DFT results

B3LYP-D4/C-PCM with 12 explicit outer waters predicts that aqueous [Rh(CH3N5)(OH)(H2O)4]²⁺ (octahedral, singlet, ligand bound by 1 ring N, protonated at ring N; ligand, in any protonation state: 5-aminotetrazolate) has a mean bond length from Rh to the ligand's ring N of 2.009 Å, a mean bond length from Rh to hydroxide of 2.009 Å, a mean bond length from Rh to water of 2.075 Å, a number of hydrogen bonds donated to the outer waters of 11 and a number of hydrogen bonds accepted from the outer waters of 3.